Simulation summary

crystal	theory	remark	log10 of the forward rate constant in s⁻¹ (200 °C)	log10 of the forward rate constant in s⁻¹ (300 °C)	log10 of the forward rate constant in s⁻¹ (400 °C)	log10 of the backward rate constant in s⁻¹ (300 °C, per site at unit coverages)	log10 of the reaction probability per collision from the gas (300 °C)
loss of one I atom from adsorbed SiBr₂I₂ to the surface, forming SiBr₂I* and I*, on Si-terminated TiSi₂ (C54) (111)	harmonic transition-state theory on rev-vdW-DF2	this method missed its lab check on barriers	12.0	12.2	12.3	0.9	-0.2